Simulation summary

## 6H-SiC (P63mc), Pd substituting for Si (site 3 of 3), 1 in 24
HISS results
remark: doubtful
computed max. energy gap near E_F: 0.826 eV
experiment: undoped SiC (6H, P63mc): band gap = 3.03 eV (0 K, indirect)

## In3AuRh2Y3 (P-62m, hexagonal)
HISS results
density of states within about 0.4 eV of the Fermi energy: 0.476 states/eV per atom

## L21 AlRu2Nb, titanium-for-aluminum substitution, 1 in 8
rMS-RPBEl results
remark: doubtful: it includes the strain energy of another functional's geometry
ΔE_sub: 0.71 eV

## Sn2Ga3NiY3 (P-62m, hexagonal)
HSE06 results
density of states within about 0.2 eV of the Fermi energy: 0.388 states/eV per atom

## SnOsNbLi(110) surface (F-43m, cubic), 13.4 Å film
rev-vdW-DF2 results
workfunction: 4.14 eV

## Li3ClI2 (Imm2, orthorhombic), neutral chlorine vacancy, 30-atom cell, from the pure elements
PET-OMat-S (machine-learned potential) results
defect formation energy: 4.57 eV

## AlRh3Ca2Si4 (P-4m2, tetragonal), neutral silicon vacancy (site 2 of 3), 30-atom cell
WC results
density of states within about 0.4 eV of the Fermi energy: 0.510 states/eV per atom

## AlInCr4C2 (P-6m2, hexagonal)
MACE-MPA-0 (machine-learned potential) results
volume per atom: 11.9 Å^3/atom

## PtRh(110) surface (P4/nmm, tetragonal), 7.7 Å film
r2SCAN results
surface energy per unit area: 2.38 J m⁻²

## ZnPd14As (Amm2, orthorhombic), rhodium-for-palladium substitution (site 1 of 7), 1 in 28
r2SCAN+SOC results
remark: doubtful: it includes the strain energy of another functional's geometry
ΔE_sub: 0.57 eV

## MgAs2O6 (P-31m, trigonal), neutral arsenic self-interstitial, 27-atom cell, from the pure elements
WC results
remark: doubtful: it includes the strain energy of another functional's geometry
defect formation energy: 5.73 eV

## Pd3Se4 (C2/m, monoclinic)
PBEsol results
volume per atom: 18.9 Å^3/atom

## AlInMg (P4/nmm, tetragonal)
HSE12s results
density of states within about 0.2 eV of the Fermi energy: 0.454 states/eV per atom

## Ca4Pd2N (I4/mmm), neutral N vacancy, 35-atom cell, from the pure elements
LDA results
remark: doubtful: it includes the strain energy of another functional's geometry
defect formation energy: 2.39 eV

## Ba4SbS2(110) surface (Cmcm, orthorhombic), 8.9 Å film
r2SCAN+D4 results
conduction band minimum below the vacuum level: 1.86 eV

## L12 Pt3Fe, zirconium-for-iron substitution, 1 in 8
TM results
remark: not the ground state; doubtful: it includes the strain energy of another functional's geometry
ΔE_sub: -3.12 eV

## Ba2Ag, (100) film, about 12 Å thick, with Cu for the outermost Ag
PBEsol results
mean nearest-neighbor separation: 3.181 Å
thickness between the outermost atoms: 10.12 Å
nearest-neighbour distance from a substitution site to the rest of the slab: 2.767 Å

## W3NbSe5Te3 (P1, triclinic), bromine-for-selenium substitution (site 5 of 5), 1 in 10
optB88-vdW results
density of states within about 0.4 eV of the Fermi energy: 0.367 states/eV per atom

## AlGaInP3 (Pm, monoclinic), silicon-for-gallium substitution (site 1 of 2), 1 in 4
r2SCAN results
lattice parameter a: 6.885 Å
b-axis length: 3.966 Å
unit cell dimension c: 9.631 Å
average of the 4 shortest interatomic distances from the doping site: 2.327 Å
ΔV/V (per-atom volumes): -0.673 %

## In4Rh5Nb(110) surface (P4/mmm, tetragonal), 8.6 Å film
HISS results
computed electronic band gap: 0.00 eV

## Cu3NiPt2(110) surface (C2/m, monoclinic), 10.1 Å film
GAM results
computed electronic band gap: 0.00 eV

## half-Heusler TiPtGe (F-43m), Re substituting for Ge, 1 in 8
PET-OMat-S (machine-learned potential) results
ΔE_sub: 4.09 eV

## PdNi3Y4As4 (Pmm2, orthorhombic)
r2SCAN results
volume per atom: 18.6 Å^3/atom

## Ag3Pd4, (101) slab, about 8 Å thick ({771} on the underlying cubic axes)
optPBE-vdW results
density of states within about 0.2 eV of the Fermi energy: 0.905 states/eV per atom